First-principles data

| compound | space group | system | method | remark | result |
|---|---|---|---|---|---|
| fluorinated (111) surface of cubic bixbyite In2O3, 3.4 F atoms/nm² | - | ligand transfer F* + AlCl(CH3)2 → CH3* + AlFCl(CH3), which hands CH3 to a top In atom (originally bonded to 3 O and 3 F; already with 1 CH3 in place of as many F), 1.78 nm² surface cell | r²SCAN+rVV10 | the reagent may bind far more strongly at the surface's O | zero-point correction to the adsorption energy before reaction 0.02 eV |
| gaseous Ru(CO)4(CNMe) | - | name: tetracarbonyl(methyl isocyanide)ruthenium | binary-encounter-Bethe (BEB) theory on G0W0 levels//ωB97X-D3(BJ) | not checked against measurements | electron-impact ionization rate coefficient (Maxwellian electrons, kT = 2 eV) 1.1e-15 m³/s; electron-impact ionization rate coefficient (Maxwellian electrons, kT = 3 eV) 6.2e-15 m³/s; electron-impact ionization rate coefficient (Maxwellian electrons, kT = 5 eV) 3.4e-14 m³/s; electron-impact ionization rate coefficient (Maxwellian electrons, kT = 10 eV) 1.7e-13 m³/s |
| alpha-Al2O3 | R-3c | Mg on Al's site next to interstitial Cu, in its lowest form at each charge | DD-r²SCAN | the supercell may bias an open shell's anisotropy; not checked against measurements | lowest principal value of the elastic dipole (positive if it expands the crystal) (charge +1, Fermi level at the valence band top) 11.9 eV; middle principal value of the elastic dipole (positive if it expands the crystal) (charge +1, Fermi level at the valence band top) 16.0 eV; highest principal value of the elastic dipole (positive if it expands the crystal) (charge +1, Fermi level at the valence band top) 38.6 eV |
| amorphous 2:3:1 indium-gallium-zinc oxide | - | O atom (bonded to 1 In, 1 Ga and 1 Zn; 2.02 Å from the defect) at interstitial H (charge -1; as a hydroxyl; nearest metals Ga at 2.3 Å, Zn at 2.5 Å, Zn at 2.8 Å, Ga at 2.9 Å and In at 2.9 Å) | DFT (r2SCAN) | such values missed their lab check; a learned potential made the glass; it may ionize in a larger cell; metals trap two of the electrons, and in HSE06 such forms are almost never as stable as charge +1 | quadrupole coupling C_Q of ¹⁷O 4.22 MHz; field-gradient asymmetry η 0.56 |
| third transition state in the aqueous cleavage of the Si-O bond of Si-OH at a corner of the cage Si4O6, whose other corners bear H (a cluster model of SiO2) by water (helped by H3PO4) | - | 3 further explicit waters, etchant at 1 mol/L, associative path; at this point: 2 H transfers | B3LYP-D4/C-PCM | - | Si-O distance (bond to the leaving group) 1.786 Å; magnitude of the imaginary frequency 518 cm-1 |
| a-InGaO (In:Ga = 1:2) | - | O atom (bonded to 1 In and 2 Ga at 1.83 to 2.17 Å), quenched structure 7, no defects | DFT (r2SCAN) | such values missed their lab check; a learned potential made the glass; the sign means little, as η is near 1 | quadrupole coupling C_Q of ¹⁷O 4.98 MHz; field-gradient asymmetry η 0.96 |
| unmodified rhodium (111) | - | ordered monolayer of the carboxylic acid C12H22O2 (R-COOH → RCOO* + ½ H2, R = undec-10-enyl), surface density 4.6 molecules per nm², 2 in each cell | rev-vdW-DF2 | this kind of calculation missed its lab check; such changes were mostly too negative | change in work function on coating -1.31 eV |
| Mo | Im-3m | Cl-N pair (Cl on Mo's site and interstitial N), 108-site supercell, 2.78 Å apart, sharing no host neighbours, N beside 5 Mo | RPBE on rescaled r²SCAN geometries | not checked against measurements; the interaction reaches far, so further shells and periodic images may matter | binding energy (positive if they attract) 0.761 eV |
| trigonal zirconium disulfide | P-3m1 | 1T phase, slip plane (0001), shear direction [-1100], remaining stresses relaxed to zero | rev-vdW-DF2 | not checked against measurements; the indices depend on the axes' setting, which may be turned 180° about c from the usual one | engineering shear strain at the peak stress 12.2 % |
| an extra Be atom in amorphous Ru50Ti50 | - | relaxed from the largest voids, mean over sites | DFT (r2SCAN) | this method missed its lab check; a learned potential made the glass; the glass settled further at some sites; single hops understate the barrier to diffusion | barrier of the easiest single hop 0.85 eV |
| aqueous cleavage of the Si-O bond of Si(OH)3-OC2H5 (a cluster model of deposited SiO2) by water | - | microsolvated by 3 additional waters, in pure water, associative channel | ωB97M-V/SMD//B3LYP-D4 | this method missed its lab check | Gibbs energy barrier at 25 °C (largest rise from the reactants or any minimum reached first) 94.0 kJ/mol; log10 of the Eyring rate per bond in s⁻¹ (25 °C, in pure water) -3.7 |
| near-interface oxygen vacancy in a-HfO2/a-Al2O3 | - | a-Al2O3 side, 0.9 Å from interface 1, local coordination 2 Al + 1 Hf | hybrid DFT (HSE06) | one site in one model; a metastable level; this method missed its lab check | vertical level above valence band of amorphous HfO2 (charge +1 to 0) 4.63 eV; relaxation energy after the vertical transition (charge +1 to 0) 1.26 eV; vertical level above valence band of amorphous HfO2 (charge 0 to +1) 1.96 eV; relaxation energy after the vertical transition (charge 0 to +1) 1.40 eV; mass-weighted displacement ΔQ between the charge states (+1/0) 3.7 amu^½ Å |